When Zr$_{\mathrm{Sc}}$ in AlSc (Pm$\bar{3}$m, cubic) (chemical potentials bounded by the elemental phases or spontaneous vacancy formation, competing compounds not considered) is calculated with optB86b-vdW on r²SCAN geometries (remark: not checked against measurements), the dissolution energy of Zr from bulk Zr (Sc-rich) is 0.28 eV and the dissolution energy of Zr from bulk Zr (Al-rich) is -0.67 eV.
When Cu$_{\mathrm{Al}}$ in platinum dialuminide (PtAl$_{2}$) (Fm$\bar{3}$m, cubic) is calculated with r²SCAN (remark: not checked against measurements), the defect formation energy of dissolved Cu, chemical potentials fixed by bulk Cu and bulk Al is 1.45 eV.